First-principles data

Calculations on the magnesium nickel oxide Mg₄NiO₅ (space group No. 12) (spin-parallel state) with r2SCAN yield a maximum atom-resolved spin moment of 1.620 Bohr magnetons. Calculations on the copper iron tin sulfide Cu₂FeSnS₄ (space group No. 42) with HSE06 yield a maximum atom-resolved spin moment of 3.412 Bohr magnetons. With r2SCAN, we obtain for MgCdCoAs₂O₈ (space group No. 1) a maximum atom-resolved spin moment of 2.691 Bohr magnetons. Calculations on Ra2LaOsO6 (space group Fm-3m) with r2SCAN+rVV10 yield a maximum atom-resolved spin moment of 2.139 Bohr magnetons and a median optical transition energy E_med of 7.526 eV. With HSEsol, we obtain for MnTaSe3 (space group P21/m) a maximum atom-resolved spin moment of 4.125 Bohr magnetons. Calculations on Mn2Ga2S5 (space group P-3m1) (spins ferromagnetic) with HSE06 yield a maximum atom-resolved spin moment of 4.507 Bohr magnetons. Calculations on FeS6F2 (space group P-1) (spins alternating (100) planes) with LDA yield a maximum atom-resolved spin moment of 3.527 Bohr magnetons. With vdW-DF-C09, we obtain for the Nb-W-Co-Ni compound Nb₂WCo₅Ni₄ (space group No. 25) (remark: doubtful) a maximum atom-resolved spin moment of 0.001 Bohr magnetons.